Simulation summary

Y3PdSn3 (C2/m)
functional: DFT (r2SCAN)
stiffness coefficient c11: 145 GPa
stiffness coefficient c12: 50.9 GPa
stiffness coefficient c13: 36.1 GPa
stiffness coefficient c22: 125 GPa
stiffness coefficient c23: 68.5 GPa
stiffness coefficient c33: 130 GPa

C13H18O2S5 (C2/c)
functional: r²SCAN+rVV10
volume per atom: 10.7 A^3/atom

PbHfS3 (Pnma)
functional: DFT (r2SCAN)
stiffness coefficient c11: 40.0 GPa
stiffness coefficient c12: 19.5 GPa
stiffness coefficient c13: 19.5 GPa
stiffness coefficient c22: 113 GPa
stiffness coefficient c23: 15.4 GPa
stiffness coefficient c33: 49.3 GPa

Lu11Y5O24 (P1)
functional: DFT (r2SCAN)
conduction-band effective mass at 17° from the normal to the (001) plane: 0.48 m0
effective mass of electrons at an angle of 17° to the crystallographic b axis: 0.49 m0
electron effective mass along a direction 20° from [100]: 0.50 m0

TeOF2 (P21)
functional: r²SCAN+rVV10
shear modulus: 17.3 GPa
modulus of elasticity in tension: 43.3 GPa
ν: 0.25
ρ_calc: 5.16 g/cm^3
bulk modulus: 29.1 GPa
elastic anisotropy (universal index): 4.2

RuP3O9 (P21/c)
functional: DFT (r2SCAN)
Ru local moment: 0.64 μ_B

CaLuAuTe3 (P21/m)
functional: r²SCAN+rVV10
average atomic basin volume of calcium from Bader analysis: 14.9 Å^3
average atomic basin volume of lutetium from Bader analysis: 15.3 Å^3
average atomic basin volume of gold from Bader analysis: 23.7 Å^3
average atomic basin volume of tellurium from Bader analysis: 38.9 Å^3

Na3Sr2NpS6 (C2/m)
functional: r²SCAN+rVV10
abs(m_spin) on Np (SOC): 2.18 μ_B

Zr5InSb2 (I4/mcm)
functional: DFT (r2SCAN)
R(450 nm): 39 %
R(550 nm): 46 %
R(633 nm): 50 %
R(650 nm): 51 %

WH2Br6 (C2/c)
functional: r²SCAN+U+rVV10
average W Bader charge: 1.81 e
average H Bader charge: 0.19 e
average Br Bader charge: -0.37 e

RbBiH2F8 (P-1)
functional: r²SCAN+rVV10
Rb 4p PDOS per atom integrated over occupied states: 6.0
barycentre of the filled part of the Rb 4p band referenced to the valence band edge E_v: -6.18 eV
Bi 6s PDOS per atom integrated over occupied states: 0.9
barycentre of the filled part of the Bi 6s band referenced to the valence band edge E_v: -7.62 eV
Bi 6p PDOS per atom integrated over occupied states: 0.8
barycentre of the filled part of the Bi 6p band referenced to the valence band edge E_v: -3.09 eV

La4SiBiTe2 (P2/m)
functional: r²SCAN+rVV10
PDOS(E_F) of lanthanum 5d orbitals per eV per atom of La: 0.45
PDOS(E_F) of lanthanum 4f orbitals per eV per atom of La: 0.063
PDOS(E_F) of silicon 3p orbitals per eV per atom of Si: 0.10
PDOS(E_F) of bismuth 6s orbitals per eV per atom of Bi: 0.001
PDOS(E_F) of bismuth 6p orbitals per eV per atom of Bi: 0.072
PDOS(E_F) of tellurium 5s orbitals per eV per atom of Te: 0.002